Simulation summary

Compound; Symmetry; Functional; Net moment [μB/atom]
LiMnF4; P21/c; PBEsol; 0.67